| Crystal | Symmetry | System | Theory | Remark | Result |
|---|---|---|---|---|---|
| Al₃In₂P₃Sb₂ | Imm2, no. 44 | - | AK13 | doubtful | electron effective mass 0.29 m_0 |
| Mg₃Zr₂TaZn₃Sn₃ | P1̄, no. 2 | - | GGA-PBEsol | - | average distance between Ta and its 12 nearest neighbours 2.956 angstrom |
| (001) scheelite-type NaReO₄ surface | - | 5.8 Å film | r²SCAN | - | electron affinity (EA) 4.32 eV |
| CeOsSi₃ | I4mm, no. 107 | neutral vacant cerium site, 25-atom cell, from the pure elements | rVV10 | doubtful: it includes the strain energy of another functional's geometry | ΔEf 4.24 eV |
| Mg₂Hg₄SeS₅ | P1, no. 1 | - | r²SCAN | - | average distance between Se and its 4 nearest neighbours 2.618 angstrom |
| Zn₅Pb₃Si₄ | P4̄3m, no. 215 | - | r²SCAN | - | formation energy per atom 0.38 eV atom⁻¹ |
| La2IrPd | Fm-3m | Fe substituting for Ir, 1 in 8 | r²SCAN | doubtful: the run may have ended in a false, metastable or unconverged electronic or spin state | electronic density of states near the Fermi level (within about 0.4 eV) 0.642 states/eV per atom; spin polarization near EF -15.65 %; net spin magnetization integrated over the cell 1.265 Bohr magnetons; largest on-site spin moment 2.551 Bohr magnetons |
| AcCN₂F | P2₁/m, no. 11 | - | HSE | - | formation energy per atom -1.80 eV atom⁻¹ |
| Y₂InSn₂ | P4/mbm, no. 127 | neutral vacant tin site, 30-atom cell | r²SCAN | - | average outward movement of the atoms coordinating the defect site -0.101 angstrom; max. displacement of host atoms 0.226 angstrom |
| Fe3Co5 | P3m1 | (11-20) surface, 6.1 Å film | PET-OMat-S (machine-learned potential) | - | surface energy γ 2.47 J m⁻² |
| ordered Ga₀.₄Al₀.₆P | Cm, no. 8 | - | DD-r2SCANH | - | median of the optical transition energies 5.704 eV |
| MnAsS₄ | C2/m, no. 12 | - | r2SCAN+rVV10 | - | V/N 19.2 Å3/atom |
| SrCu₂O₃ | Cmmm, no. 65 | - | r2SCAN+rVV10 | - | electronic density of states near the Fermi level (within about 0.4 eV) 0.299 states/eV per atom |
| (110) Ba₃Au surface | Cmcm, no. 63 | 12.6 Å film | TM | doubtful: it includes the strain energy of another functional's geometry | surface energy γ 0.53 J m⁻² |
| MgZn3O4 | I4/mmm | - | HSE | - | lattice parameter a 4.254 angstrom; cell length c 8.529 angstrom; density 6.119 g/cm3; average nearest-neighbor distance ⟨dNN⟩ 2.118 angstrom; minimum interatomic distance 2.102 angstrom |
| Ca2N2S | C2/c | - | GGA-PBEsol | - | electronic density of states near the Fermi level (within about 0.2 eV) 0.499 states/eV per atom |